First-principles data

the RPA on the volume (on PBEsol's orbitals) gives Na2UTiO6 [R3] a RPA equilibrium volume of 13.39 Å^3/atom.
GGA-PBEsol gives Ti2V4H13 [Amm2] a magnetic moment per atom of 0.00 μB per atom.